DFT results

splitting of surface-bound CH3OH into surface-bound CH2OH and one H adatom on Mo(110) with C6H5C2H5 preadsorbed at an areal density of 1.7 nm⁻², 1.75 nm² cell, PhEt: ethylbenzene by optB88-vdW//rev-vdW-DF2 (remark: not checked against measurements; the search may have missed a lower arrangement of the layer) → Δ_rE for separately adsorbed species -0.55 eV
Al(CH3)2* + ScI3* → Al(CH3)2I* + ScI2* on Al3Sc(111) (Al/Sc termination) by rev-vdW-DF2 (remark: this method puts whole depositions too far uphill) → Δ_rE for separately adsorbed species 0.99 eV
reaction Ti(N(CH3)2)3(Cp)* → Ti(cyclo[CCHCHCHCH])(N(CH3)2)3* + H* on Si-terminated C49-TiSi2(021) (axes a < c < b) by RPBE//rev-vdW-DF2 (remark: this method puts whole depositions too far uphill) → Δ_rE for separately adsorbed species 0.22 eV
IrCl(CO)3_ads + Zn(C2H5)_ads → Zn(C2H5)Cl_ads + Ir(CO)3_ads over Ir(111) by r2SCAN+rVV10//rev-vdW-DF2 (remark: this method puts whole depositions too far uphill; a bond is so stretched that an adsorbate may be little more than its pieces) → Δ_rE for separately adsorbed species 0.13 eV
the reaction CH3NCH2* → CH2NCH2* + H* on Hf/N-terminated HfN(100) by rev-vdW-DF2 (remark: not checked against measurements; the program warned about an electronic state) → Δ_rE for separately adsorbed species 0.33 eV
the reaction Ti(N(CH3)2)4* → Ti(CH3NCH2)(N(CH3)2)3* + H* on Al-terminated γ-TiAl(110) by optB88-vdW//rev-vdW-DF2 (remark: this method puts whole depositions too far uphill) → Δ_rE for separately adsorbed species -0.25 eV
clean W(110), reaction SiH3(NiPr2) → SiH3* + NiPr2* (SiH3(NiPr2) = (diisopropylamino)silane) at a full inhibitor layer of butanethiol (bound by BuSH → C4H9* + S* + ½ H2; 2.7 per nm²), 1.48 nm² cell by rev-vdW-DF2//r2SCAN+rVV10 (remark: not checked against measurements; the inhibitors move aside, over an unknown barrier) → reaction energy before product desorption, relative to the separated reactants 0.41 eV
elementary step CH3C(CH)CC(CH)CH3* + O* → CH3C(C)CC(CH)CH3* + OH* on Ru(10-11) by RPBE//rev-vdW-DF2 (remark: not checked against measurements) → Δ_rE for separately adsorbed species 0.36 eV
amorphous Al2O3 with 7.2×10¹⁴ OH/cm², reaction O-H* + MoOCl4 → O-MoOCl3* + HCl at a full inhibitor layer of acetylacetone (enol) (bound by Hacac + OH* → C5H7O2* + H2O; 3.6 per nm²), less one molecule per cell,, 1.11 nm² cell by HSE06-D3(BJ)//r2SCAN+rVV10 (remark: not checked against measurements; one patch of a glass that a learned potential made; the slab has a lower form) → reaction energy before product desorption, relative to the separated reactants -1.10 eV, reaction energy from the separated reactants to the separated products -0.83 eV
scission of surface-bound RhH(PF3)3 into surface-bound RhH(PF3)2 and PF3 on Rh(111) by optB88-vdW//rev-vdW-DF2 (remark: this method puts whole depositions too far uphill; a bond is so stretched that an adsorbate may be little more than its pieces; a ligand is bound by another atom than usual) → Δ_rE for separately adsorbed species -0.60 eV
Si(111) with one Cl bonded to every outermost Si atom, etch step (*Si)3SiCl + Cl2(g) → (*Si)2SiCl2 + *SiCl (Cl2 breaking the Si-Si back bond), 1.15 nm² cell by HSE06-D3(BJ)//r2SCAN+rVV10 (remark: not checked against measurements; a ligand bridges two atoms, which the equation doesn't show) → reaction energy from the separated reactants to the product 1.02 eV
amorphous SiO2 surface with 4.1 fluorine atoms per square nanometer, etch step (*O)SiF3 + HF(g) + NH3(g) → *OH + NH3(g) + SiF4(g) (HF breaking the last Si-O back bond, with NH3 as the proton's relay; once the site has reacted with 1 HF), at the Si that starts bonded to F at 1.56, F at 1.57, F at 1.57 and O at 1.61 Å, whose 1.61 Å bond breaks, 1.45 nm² cell by rev-vdW-DF2//r2SCAN+rVV10 (remark: not checked against measurements; one patch of a glass that a learned potential made; one site of one small amorphous model; the surface is metastable, as it has a lower form) → reaction energy from separated reactants to separated products -0.24 eV, energy of the separated products relative to the separated reactants for the best site found -0.30 eV, adsorbed product complex energy with respect to the isolated reactants -1.28 eV, E_des (both gaseous products together) 1.04 eV
amorphous HfO2 with 6.7×10¹⁴ OH/cm², reaction O-H* + MoO2Br2 → O-MoOBr2(OH)*, 1.19 nm² cell by rev-vdW-DF2//r2SCAN+rVV10 (remark: not checked against measurements; one patch of a glass that a learned potential made) → reaction energy before product desorption, relative to the separated reactants -1.26 eV
H elimination from cyclo[CH(SiH2)CHCHCHCH]* to give cyclo[CH(SiH)CHCHCHCH]* + H* on the Si-terminated (112) face of tetragonal MoSi2 by rev-vdW-DF2 (remark: not checked against measurements; the surface itself rearranges) → Δ_rE for separately adsorbed species -0.13 eV
dissociation of adsorbed Ta(CH3)Cl2 into Ta(CH3)Cl* and Cl* on Si-terminated TaSi2(10-12) by RPBE//rev-vdW-DF2 (remark: this method puts whole depositions too far uphill; the surface itself rearranges) → Δ_rE for separately adsorbed species -0.07 eV
CH3OH* → CH3* + OH* on Al-terminated Al3Ti(110) by rev-vdW-DF2 (remark: not checked against measurements) → Δ_rE for separately adsorbed species -1.24 eV